r²SCAN on HSE06 geometries predicts that N_Ga in wurtzite GaN (charge -2, spin 1, about C1 symmetry, nucleus: Ga with 4 N at 1.91 to 1.93 Å, 2.69 Å from the atom with the most spin) (remark: the state is in doubt; the ground state is unsure) has a ⁶⁹Ga quadrupolar coupling constant CQ of 18.3 MHz and a Voronoi spin population of the atom of 0.046 electrons.